Task: estimate the MS2 result for tetragonal Ti3MoWRh (I4/mmm) (remark: doubtful: it includes the strain energy of another functional's geometry).
Answer: ΔE_f -0.30 eV/atom

Task: estimate the DFT-PBEsol result for SnZn2Sb2 (I4cm).
Answer: ΔE_f 0.05 eV/atom

Q: What does DFT-r2SCAN give for FeMn2CoNi8 (P-31m)?
A: The ΔE_f is -0.05 eV/atom.

Task: estimate the DFT-PBEsol result for triclinic In5SnSbAs2Te (P1).
Answer: ΔE_f -0.12 eV/atom

Task: estimate the DFT-HSE06 result for monoclinic Ti8Si2CN3 (Cm).
Answer: ΔE_f -1.29 eV/atom

Task: estimate the DFT-HSE06 result for tetragonal Rb2SnBr2Cl4 (I4/mmm).
Answer: ΔE_f -1.51 eV/atom

Q: What does DFT-HSE06 give for Cs2K2SnGeF12 (C2)?
A: The ΔE_f is -2.86 eV/atom.

Task: estimate the BEEF-vdW result for monoclinic Mg2Pd3AuZn10 (Cm) (remark: doubtful: it includes the strain energy of another functional's geometry).
Answer: ΔE_f -0.26 eV/atom